DFT results

CsCl-type ScCu by RPBE + Boltzmann transport with electron-phonon scattering (remark: the same calculation in r2SCAN missed its lab check on Hall coefficients for a constant mean free path) -> ordinary R_H at 295 K (low-field limit, negative if electron-like) 0.400 ×10⁻¹⁰ m³/C, lattice-scattering-limited Hall mobility at 295 K 2.1 cm² V⁻¹ s⁻¹
LuNiGe₃ (space group No. 65), after r2SCAN structural relaxation, unit cell with c < a < b by r²SCAN + Boltzmann transport with a constant mean free path (remark: this method missed its lab check; a component's sign depends on the scattering that is assumed; the bands' parts of the mean Hall coefficient nearly cancel, so unequal scattering could change even its sign; so anisotropic that a polycrystal's value can lie far from the mean) -> ordinary R_H at 295 K (H ∥ a, low-field limit, negative if electron-like) -0.629 ×10⁻¹⁰ m³/C, ordinary low-field Hall coefficient R_H for B ∥ b at 295 K (negative for electrons) 4.38 ×10⁻¹⁰ m³/C, ordinary weak-field Hall coefficient at 295 K with the field along the c axis (negative for electron-like carriers) -2.26 ×10⁻¹⁰ m³/C, ordinary ⟨R_H⟩ (295 K, B → 0, orientation average) 0.498 ×10⁻¹⁰ m³/C